Mg₂Zn₃S₂O₃ (No. 1) by HSE06 -> calculated band gap E_g 3.0 eV
Ni₇AgIn₄ (No. 44), under 5 GPa by r2SCAN -> calculated band gap E_g 0.0 eV
ScPb2TaO6 (P4/mmm) by PBEsol -> calculated band gap E_g 2.0 eV
Li₂SrSnSe₄ (No. 121) by HSE06 -> calculated band gap E_g 2.6 eV
CBrN (No. 59), +0.8% isotropic strain within the (010) plane by DD-r2SCANH -> calculated band gap E_g 8.7 eV
AgPS (Pnma), at 0.5 GPa by PBEsol -> calculated band gap E_g 0.0 eV
Cs₂RbAsF₆ (No. 225) by DD-r2SCANH -> calculated band gap E_g 8.0 eV
C10H6Ga2F4N4 (C2/m), +3% uniaxial strain along [001] by HISS -> calculated band gap E_g 5.4 eV
AlGa₅N₅As (No. 156), under 6 GPa by HSE06 -> calculated band gap E_g 0.0 eV
Ti₅WRu₄ (No. 123), under 4 GPa by PBEsol -> calculated band gap E_g 0.0 eV
InPTe (No. 12) by HSEsol -> calculated band gap E_g 0.0 eV
CrSn2O6 (P42/mnm) by HSE06 -> calculated band gap E_g 2.1 eV